Simulation summary

## Rb7K2Pt2C4I5 (space group C2/m), light: sun, lifetime: 1, gap: HSE06, bands: semilocal, hole mobility: 1
a device simulation on DFT inputs results
remark: with an input set by hand
hole mobility in the cell: 1.0 cm²/(V s)

## CdGeN2 (space group I-42d), light: 520, lifetime: 1, gap: HSE06, bands: semilocal, hole mobility: 8
a device simulation on DFT inputs results
remark: with an input set by hand
hole mobility in the cell: 8.0 cm²/(V s)